[PBE0@PBE] β-Si3N4 (space group P63/m), (0001) surface, 7.3 Å film: calculated bandgap energy = 4.01 eV [experiment: bulk Si3N4 (amorphous): band gap = 5.0 eV (298 K)]